Computed values

rev-vdW-DF2 predicts that the (10-10) surface plane of CaPtGe in P-62m (18.2 Å thin film) has a near-Fermi-level density of states (DOS, window half-width ≈ 0.2 eV) of 0.436 states/eV per atom.
DFT-LDA predicts that Au6Ag2Ge in Cmmm has a near-Fermi-level density of states (DOS, window half-width ≈ 0.2 eV) of 0.326 states/eV per atom.
r2SCAN+SOC predicts that the (110) surface plane of ZrPd4Zn5 in P4/mmm (4.3 Å thin film) (remark: doubtful) has a near-Fermi-level density of states (DOS, window half-width ≈ 0.2 eV) of 0.588 states/eV per atom.
DFT (PBEsol) gives the (100) surface of BaCuSn in P4/nmm (7.0 Å film) (remark: doubtful) a near-Fermi-level density of states (DOS, window half-width ≈ 0.2 eV) of 0.942 states/eV per atom.
r2SCAN meta-GGA gives the (0001) surface plane of Ti4Co3 in P63/m (6.3 Å thin film) a near-Fermi-level density of states (DOS, window half-width ≈ 0.2 eV) of 1.173 states/eV per atom.
r2SCAN+SOC predicts that the (11-20) surface plane of beta-diniobium carbide (5.4 Å thin film) has a near-Fermi-level density of states (DOS, window half-width ≈ 0.2 eV) of 0.921 states/eV per atom.
r2SCAN meta-GGA predicts that the (110) surface plane of Ca2YZn3 in P4/mmm (10.1 Å thin film) has a near-Fermi-level density of states (DOS, window half-width ≈ 0.2 eV) of 0.671 states/eV per atom.
DFT (PBEsol) predicts that the (110) surface of YSc2Ir3 in P4/mmm (9.1 Å film) has a near-Fermi-level density of states (DOS, window half-width ≈ 0.2 eV) of 0.562 states/eV per atom.
MGGAC gives the (100) surface plane of Sc3SeS2 in Immm (7.4 Å thin film) a near-Fermi-level density of states (DOS, window half-width ≈ 0.2 eV) of 0.581 states/eV per atom.
HSE06 hybrid DFT gives a (10-10) film of ScCoGe (about 11 Å thick (on the ordered crystal's own axes), with Hf for the outermost Sc) a near-Fermi-level density of states (DOS, window half-width ≈ 0.2 eV) of 0.256 states/eV per atom and a spin polarization ratio near the Fermi energy of 4.87 %.
SOGGA gives Au2Pd3Sn2 in C2/m a near-Fermi-level density of states (DOS, window half-width ≈ 0.2 eV) of 0.324 states/eV per atom.
DFT (PBEsol) predicts that the (110) surface plane of Co2GaGe in Fm-3m (6.1 Å thin film) has a near-Fermi-level density of states (DOS, window half-width ≈ 0.2 eV) of 0.701 states/eV per atom, a spin polarization ratio near the Fermi energy of -1.95 % and a largest local magnetic moment (spin contribution) of 0.085 Bohr magnetons.
DFT (PBEsol) predicts that the (001) surface plane of La2PtPd2 in Immm (8.0 Å thin film) has a near-Fermi-level density of states (DOS, window half-width ≈ 0.2 eV) of 0.731 states/eV per atom.
PBEsol+D3(BJ) predicts that Mg4ZnIn5 in P-1 (remark: doubtful) has a near-Fermi-level density of states (DOS, window half-width ≈ 0.2 eV) of 0.371 states/eV per atom.
HSE12s gives the (010) surface plane of PtAl3 in Pnma (11.5 Å thin film) a near-Fermi-level density of states (DOS, window half-width ≈ 0.2 eV) of 0.230 states/eV per atom.
DFT (PBEsol) predicts that a (0001) film of Mg2Sc3Pd4 (film thickness ~9 Å, plane indexed on the ordered lattice) has a near-Fermi-level density of states (DOS, window half-width ≈ 0.2 eV) of 0.708 states/eV per atom.
r2SCAN+rVV10 gives the (100) surface plane of HfCoSi3 in Cmmm (3.8 Å thin film) a near-Fermi-level density of states (DOS, window half-width ≈ 0.2 eV) of 0.783 states/eV per atom.
r2SCAN meta-GGA predicts that the (100) surface plane of Ca2Ir2Ni in Immm (4.3 Å thin film) (remark: doubtful: the average over energy may be far from the value at the Fermi level itself, and can even change the other way) has a near-Fermi-level density of states (DOS, window half-width ≈ 0.2 eV) of 0.978 states/eV per atom.
r2SCAN meta-GGA predicts that the (100) surface of LaRuFeP2 in I-4m2 (5.9 Å film) has a near-Fermi-level density of states (DOS, window half-width ≈ 0.2 eV) of 0.812 states/eV per atom.
HSE06 hybrid DFT predicts that a (001) film of RhSb (about 10 Å thick) (remark: doubtful) has a near-Fermi-level density of states (DOS, window half-width ≈ 0.2 eV) of 0.291 states/eV per atom.
DFT (PBEsol) gives a (10-10) film of Pd4Cu3Ga2 (slab thickness of about 7 Å, indexed in the ordered cell, Cu atoms nearest the surface replaced with Mn) a near-Fermi-level density of states (DOS, window half-width ≈ 0.2 eV) of 0.438 states/eV per atom and a largest local magnetic moment (spin contribution) of 4.050 Bohr magnetons.
r2SCAN meta-GGA gives the (101) surface plane of Ti5AlPb2 in I4/mcm (6.9 Å thin film) a near-Fermi-level density of states (DOS, window half-width ≈ 0.2 eV) of 1.109 states/eV per atom.
DFT (PBEsol) gives the (100) surface of Ti5Zn2Al in I4/mmm (5.9 Å film) a near-Fermi-level density of states (DOS, window half-width ≈ 0.2 eV) of 1.442 states/eV per atom.
r2SCAN+rVV10 gives the (100) surface plane of Ti2Ru3Ni2Al3 in C2/m (11.9 Å thin film) a near-Fermi-level density of states (DOS, window half-width ≈ 0.2 eV) of 0.591 states/eV per atom.